{"compound": "Li2SeCl6", "space_group": "P1", "system": "temperature: 400", "method": "PET-MAD, by heating in classical dynamics", "lowest temperature at which the thermally averaged structure changes symmetry on heating in MD with a foundation-model potential [K]": 112}